{"formula": "zinc-blende silicon carbide", "case": "iron on the carbon site, neutral, Fe relaxed off the site, like an interstitial beside a vacancy, 1e20 defects/cm³", "xc": "PBEsol (partly with r²SCAN force constants) + T-matrix and Boltzmann transport", "remark": "the same calculation in r2SCAN missed its lab check; may not be converged in the phonon mesh; from a small supercell, whose images affect the defect strongly; rough, as a distortion around the defect is nearly unstable", "LTC at room temperature with the defect modelled solely by its mass difference ΔM [W/mK]": 258, "κ_L (300 K, defect IFC perturbation only) [W/mK]": 176}